First-principles data

According to r²SCAN+rVV10, Ru2P2S [P21] has an electronic DOS g(E_F) of 0.11 per eV per atom.